MACE-MPA-0 (machine-learned potential) run on rubidium chloride (RbCl) (#221), biaxially strained by -2.4% in the (110) plane finished: strain energy = 3.767 meV per atom, ⟨σ∥⟩ (tension positive) = -0.856 GPa
DFT (PBEsol) run on Ca1 In2 Si2 (#99), biaxially strained by +1% in the (001) plane finished: strain energy = 1.402 meV per atom, ⟨σ∥⟩ (tension positive) = 0.978 GPa
PBE+D3(BJ) run on GeSnS3Se (P3m1), -1.5% biaxial strain in the (0001) plane finished: strain energy = 4.776 meV per atom, ⟨σ∥⟩ (tension positive) = -2.365 GPa
MACE-MPA-0 (machine-learned potential) run on ordered WGe0.8Si1.2 (#8), biaxially strained by -2% in the (001) plane finished: strain energy = 19.18 meV per atom, ⟨σ∥⟩ (tension positive) = -11.16 GPa
SevenNet-l3i5+D3(BJ) (machine-learned potential) run on Ge1 In2 O7 Si1 (#8), under uniaxial strain of +1.5% in the [100] direction, other dimensions fixed finished: strain energy = 1.617 meV per atom, σ (uniaxial, tension positive) = 2.758 GPa
PET-OMat-S (machine-learned potential) run on Bi1 Hf2 K1 O6 (#25), [100] axis strained uniaxially by +3% finished: strain energy = 7.989 meV per atom, σ (uniaxial, tension positive) = 5.795 GPa
PBE+D3(BJ) run on Al1 As6 In5 (#8), [010] axis strained uniaxially by +2% finished: strain energy = 2.344 meV per atom, σ (uniaxial, tension positive) = 1.381 GPa
DFT (PBEsol) run on In2TeS (Ima2), +2% uniaxial strain along [100], other dimensions held finished: strain energy = 2.107 meV per atom, σ (uniaxial, tension positive) = 1.277 GPa
DFT-LDA run on cadmium dichloride (CdCl2) (#166), [11-20] axis strained uniaxially by -2% finished: strain energy = 1.697 meV per atom, σ (uniaxial, tension positive) = -1.044 GPa
MACE-MPA-0 (machine-learned potential) run on O5 Ti1 W1 (#38), [010] axis strained uniaxially by -1.6% finished: strain energy = 2.978 meV per atom, σ (uniaxial, tension positive) = -4.402 GPa
PET-OMat-S (machine-learned potential) run on Nb3W2Mo (P3m1), +1.6% uniaxial strain along [11-20] finished: strain energy = 1.984 meV per atom, σ (uniaxial, tension positive) = 2.350 GPa
MACE-MPA-0 (machine-learned potential) run on NbOsO4 (Cmmm), -1% uniaxial strain along [100] finished: strain energy = 0.647 meV per atom, σ (uniaxial, tension positive) = -1.780 GPa
PET-OMat-S (machine-learned potential) run on Ru5Ni3 (Pmm2), -1.2% biaxial strain in the (001) plane finished: strain energy = 5.636 meV per atom, ⟨σ∥⟩ (tension positive) = -5.998 GPa
vdW-DF-C09 run on ordered W0.5Mo0.5O3 (#38), biaxially strained by +3% in the (001) plane finished: strain energy = 31.15 meV per atom, ⟨σ∥⟩ (tension positive) = 13.45 GPa
DFT (PBEsol) run on Ag1 O1 Rb1 (#139), biaxially strained by -0.5% in the (001) plane finished: strain energy = 0.291 meV per atom, ⟨σ∥⟩ (tension positive) = -0.326 GPa
rigid-ion Morse (force field) run on Ba2 O6 Sn1 Ti1 (#123), [100] axis strained uniaxially by +1.5% finished: strain energy = 1.595 meV per atom, σ (uniaxial, tension positive) = 2.498 GPa
PET-OMAD-S (machine-learned potential) run on C1 Ge4 Si5 (#119), (001)-plane biaxial strain: +2%, cell clamped out of plane finished: strain energy = 9.376 meV per atom, ⟨σ∥⟩ (tension positive) = 3.861 GPa
DFT (PBEsol) run on Mg14SnSb (Amm2), -2.4% biaxial strain in the (001) plane (remark: doubtful) finished: strain energy = 7.942 meV per atom
DFT (PBEsol) run on ordered Si0.5Ge0.5 (#187), biaxially strained by -0.5% in the (10-10) plane finished: strain energy = 0.660 meV per atom, ⟨σ∥⟩ (tension positive) = -0.962 GPa
r2SCAN meta-GGA run on Ge2 N4 Si1 (#122), biaxially strained by -0.75% in the (100) plane finished: strain energy = 1.201 meV per atom, ⟨σ∥⟩ (tension positive) = -2.268 GPa
DFT (PBEsol) run on HfZrTi2O8 (Cm), +3.38% shear strain between [010] and [100] finished: strain energy = 1.666 meV per atom, shear component of the stress tensor = 1.213 GPa
PET-OMat-S (machine-learned potential) run on 14H-carborundum, (0001)-plane biaxial strain: +3%, cell clamped out of plane finished: strain energy = 31.43 meV per atom, ⟨σ∥⟩ (tension positive) = 14.90 GPa
r2SCAN meta-GGA run on O5 Ta1 V1 (#62), biaxially strained by -1.2% in the (001) plane finished: strain energy = 2.778 meV per atom, ⟨σ∥⟩ (tension positive) = -2.093 GPa
EAM (force field) run on auricupride (AuCu3), biaxially strained by -1.6% in the (001) plane finished: strain energy = 3.713 meV per atom, ⟨σ∥⟩ (tension positive) = -2.990 GPa